At the DFT (LDA) level, polar orthorhombic (Pca21) HfO2 with Be on 9.38% of the cation sites and compensating vacancies on 4.69% of the O sites (stress-free, one quasi-random Hf29Be3O61 cell, single domain, axis 1 the long one and 3 along the polarization as counted from fluorite) (remark: not checked against measurements; the polar phase is strongly distorted; a more distorted form of the stress-free polar phase is lower) shows a d33 of -1.6 pm/V, a d31 of 0.6 pm/V, a d32 of -1.6 pm/V, a d15 of 2.2 pm/V, a d24 of 10.9 pm/V and a d33,f piezo coefficient of a clamped thin film (c-axis direction) of -1.98 pm/V.
According to r2SCAN+rVV10, Pca2₁ Hf₀.₅Zr₀.₅O₂ with In on 6.25% and Ta on 6.25% of the cation sites (zero stress, one Hf₁₄Zr₁₄In₂Ta₂O₆₄ special quasirandom structure (SQS)) (remark: not checked against measurements) has an ε∞ (mean) of 4.93.
At the optB88-vdW//rev-vdW-DF2 level, the bond scission of adsorbed CHCCCH₂CHC that gives CHCCCHCHC* and H* on rhodium (211) (remark: the same calculation in rev-vdW-DF2 missed its lab check) shows an activation barrier relative to the adsorbed reactant of 1.08 eV.
At the PBEsol + Landauer transport level, C at the Σ7 (321)[-111] symmetric tilt grain boundary in bcc W (interstitial, 5.32 solute atoms per nm²) (remark: the same calculation in r2SCAN missed its lab check on pure metals' clean boundaries; the solute changed the boundary's structure; may not be converged) shows an additional specific resistance due to the solute of 0.44 fΩ m², an area-specific resistance of 1.55 fΩ m², a mean probability of electron backscattering at the interface of 58.5 % and an areal Landauer conductance of 0.3788 ×10¹⁵ S/m².
At the LAK on r2SCAN geometries level, an In atom (neighbours O at 2.05, 2.08, 2.16, 2.19 and 2.21 Å; nearest metal In at 3.04 Å; 2.76 Å from the defect) at an O vacancy (charge +2; the missing O was bonded to 3 In; nearest metals In at 2.2 Å, In at 2.2 Å, In at 2.8 Å, In at 3.3 Å and In at 3.6 Å) in amorphous In-Zn-O with In:Zn = 2:1 (remark: such values missed their lab check, which had only other elements; a learned potential made the glass; includes a lasting rearrangement of the glass) shows a ¹¹⁵In nuclear quadrupole coupling constant (C_Q) of 166 MHz and an EFG asymmetry parameter η of 0.34.
At the vdW-DF2 level, pyridine adsorbed on Mo(110), with half a layer of O in threefold hollows (2×1) (intact molecule, surface coverage 0.89 nm^-2) (remark: not checked against measurements) shows an energy of adsorption, negative when adsorption is favorable of -0.83 eV.
At the HSE06 ΔSCF on r2SCAN+rVV10 geometries level, an I atom (in HfI3; bonded to Hf; one of 3 alike) of reacted HfI4 (split into HfI3 (on O) and I (on Si)) on amorphous SiO₂ with 4.1 Si-CH₃ groups/nm² (surface concentration Γ = 0.69 nm⁻²) (remark: not checked against measurements; one small patch, and a learned potential made the glass; other products may be lower) shows an EB(I 3d5/2) − EB(I 3d5/2, I bonded to Hf in HfI₄ gas) of -1.25 eV.
According to r2SCAN+rVV10, the reaction SiH4(g) → SiH3* + H* (dissociative adsorption; SiH3 goes to the C atom and H to the Si atom) at an atom of a step's edge and a top atom bonded to it (bare Si and bare C) on otherwise H-terminated 4H-SiC(0001̄) with bilayer steps (2.62 nm² surface cell) (remark: not checked against measurements) has an adsorption energy prior to reaction, negative for binding of -0.36 eV and a reaction energy ΔE, separated reactants → product of -3.11 eV.
According to LAK + Boltzmann transport with a constant mean free path, Ga₄LuNi (Cmcm) (crystal structure from r2SCAN, cell edges a, c, b in order of increasing length) (remark: the same calculation in r2SCAN missed its lab check; so anisotropic that a polycrystal's value can lie far from the mean) has an apparent Hall density at T = 295 K based on the magnitude of the average RH of 3.85 ×10²² cm⁻³ and a Hall mobility at 295 K divided by the mean free path in nm of 1.04 cm²/(V s).
At the rev-vdW-DF2 level, cyclo[CCHCHCHCH] adsorbed on Si-terminated C54-TiSi2(111) precovered with 2.2 Ti(Cp) per nm² (1.82 nm² cell) shows a net QTAIM charge on the adsorbate of -1.19 e, a work function change upon adsorption, ΔΦ of 0.15 eV and a highest adsorbate normal-mode frequency (harmonic approximation) of 3113 cm-1.
At the RPBE-D3//r2SCAN+rVV10 level, acetic acid adsorbed on hydroxylated anatase TiO2(001), with 4.7 terminal OH per nm² (intact molecule, surface coverage 0.78 nm^-2) (remark: not checked against measurements; the real surface's reconstruction is left out) shows an energy of adsorption, negative when adsorption is favorable of -0.69 eV.
According to DLPNO-CCSD(T)/CBS//B3LYP-D4 plus ωB97M-V/SMD solvation, the cleavage of the Si–Si bond in the Si cluster model Si(SiH₃)F₂-SiH₃ by HF in water (4 additional explicit water molecules, 1 M etchant, associative mechanism) (remark: this method missed its lab check) has a free energy of the pre-reaction complex with respect to the isolated reactants at 25 °C of 29.5 kJ/mol, a Gibbs energy of activation for TS1 measured from the separated reactants (Si-F formation and H transfer, 25 °C) of 34.3 kJ/mol, a ΔG of the adduct intermediate with respect to the separate reactants at 25 °C of 25.0 kJ/mol, a free energy of the second transition state (Si–Si bond breaking, 2 hydrogen transfers) with respect to the isolated reactants at 25 °C of 77.4 kJ/mol and a Gibbs free energy of the product complex relative to the separated reactants at 25 °C of -91.6 kJ/mol.
At the rev-vdW-DF2 level, the reaction SiCl2I* → SiClI* + Cl* on Si-terminated ZrSi2(021) (axes c < a < b) (remark: not checked against measurements) shows a reaction energy with each species adsorbed separately of -0.74 eV.
According to r2SCAN ΔSCF, an O atom (neighbours Ga at 1.85 Å (which has 4 O), Zn at 1.94 Å (4 O), Zn at 2.08 Å (4 O), Zn at 2.24 Å (4 O); 2.65 Å from the defect) at interstitial H (charge -1; as H on metal; nearest metals Zn at 1.6 Å, Zn at 1.7 Å, Zn at 2.9 Å, Ga at 3.0 Å and Zn at 3.2 Å) in amorphous Ga-Zn-O with Ga:Zn = 1:2 (remark: not checked against measurements; a learned potential made the glass; usually not the lowest form at this charge; without the cell's charged background, about 0.2 eV higher per unit of positive charge) has an O 1s chemical shift in binding energy, referenced to the average of all O sites in the defect-free film of -0.04 eV.
According to DFT-HSE06, a Ga dangling bond (backed by three N) with added H near the interface of SiO2 on GaN(1-100) (0.6 Å deep in GaN, measured from interface 1) (remark: one site in one model; the passivant doesn't stay bonded at the defect; the defect moves or rebonds away from this site; this method missed its lab check) has an isotropic hyperfine coupling constant A_iso of the 69Ga nucleus with the most spin density, charge state +1 of 3949.9 MHz.
At the ωB97M-V//r2SCAN+rVV10 level, Hf(NMe2)4 adsorbed on hydroxylated bixbyite In2O3(111), with 3.4 bridging OH per nm² (coverage 0.56 per nm², reacted: HfC8H25N4 (with H from the surface, on In and O)) (remark: not checked against measurements; other products may be lower) shows an energy change on reactive adsorption of the gas-phase molecule (negative if exothermic) of -2.80 eV.